formula & space group & functional & result \\
\hline
NbMo14Cr & P4/mmm & r²SCAN & unscreened plasma energy of free electrons 7.39 eV; lowest plasmon 11.17 eV; plasmonic quality −ε1/ε2 at 633 nm 0.01; sunlight absorbed by an opaque piece 34 %; daylight through a 10 nm film 12 %; width of hyperbolic range 0.00 eV \\
Ba6As3Br2Cl & P-3m1 & r2SCAN+rVV10 & nearest neighbours (Ba–As) 3.23 Å; nearest neighbours (Ba–Cl) 3.38 Å; nearest neighbours (Ba–Br) 3.50 Å \\